Task: estimate the transition-state theory on HSE06-D3(BJ)//r2SCAN+rVV10 result for the reaction O-H* + Ru(C6H6)(chd) → O-Ru(C6H6)(chd·H)* (Ru(C6H6)(chd) = (benzene)(1,3-cyclohexadiene)ruthenium) at a full inhibitor layer of (dimethylamino)trimethylsilane (bound by SiMe3(NMe2) + H* → SiC3H9* + C2H7N; 2.8 per nm²) on amorphous SiO2 with 4.1 OH per nm² (1.45 nm² cell, gas at 10 Pa) (remark: not checked against measurements; a spectator ligand has slipped on or left its metal; one patch of a glass that a learned potential made; the slab has a lower form; with estimated vibrations).
Answer: activation energy of the reaction from the adsorbed state, from the local Arrhenius slope at 250 °C 3.67 eV, log10 of the surface reaction rate constant relative to the adsorbed state, k in s⁻¹, T = 250 °C -22.8, log10 of the backward rate constant (s⁻¹) at 250 °C 8.9 and log10(forward TOF / s⁻¹) at 250 °C, without the back reaction -31.1

Q: What does transition-state theory on rev-vdW-DF2//r2SCAN+rVV10 give for the reaction N-H* + MoO2(acac)2 → N-MoO2(acac)* + Hacac (MoO2(acac)2 = bis(acetylacetonato)dioxomolybdenum) at a full inhibitor layer of acetylacetone (enol) (bound by Hacac + NH2* → C5H7O2* + NH3; 3.4 per nm²), less one molecule per cell, on amorphous Si3N4 surface with 4.3 NH2 nm⁻² and 4.3 NH nm⁻² (at a gas pressure of 10 Pa, in a 1.16 nm² simulation cell) (remark: not checked against measurements; crowded by its periodic images; its edge-sharing tetrahedra may be unusually reactive; one patch of a glass that a learned potential made; the slab has a lower form; with estimated vibrations)?
A: The activation energy of the reaction from the adsorbed state, from the local Arrhenius slope at 250 °C is 2.06 eV and the log10 of the surface reaction rate constant relative to the adsorbed state, k in s⁻¹, T = 250 °C is -8.2.